Calculated properties

| Crystal | Case | Method | Remark | Ta 4f7/2 core-level shift with respect to the substrate line [eV] |
|---|---|---|---|---|
| bare cubic TaN(100), distorted | surface Ta atom (bonded to 5 N, and to S of the adsorbate; 0.6 Å below the adsorbate-free surface's top heavy atom) beside intact adsorbed EtSH, coverage 0.65 per nm² | PBEsol ΔSCF on r2SCAN+rVV10 geometries | its lab check passed, but had no case like this; the thin slab distorts; the surface is metastable, as it has a lower form; the slab is probably too thin, so it may be 0.4 eV off | -0.17 |